## L12 Fe<sub>3</sub>Pt (#221)
GGA-PBE results
magnetization M: 2.13 μ_B/atom
measured: saturation moment per atom 2.24 μB (Cu3Au type, 0 K, ordered state)

## Al<sub>2</sub>CoNb (#123)
GGA-PBEsol results
remark: doubtful
magnetization M: 0.11 μ_B/atom

## AgO<sub>6</sub>TiV<sub>2</sub> (#8)
GGA-PBEsol results
magnetization M: 0.30 μ_B/atom

## Cr2AsBr2I (Pmm2)
r2SCAN+rVV10 results
magnetization M: 1.00 μ_B/atom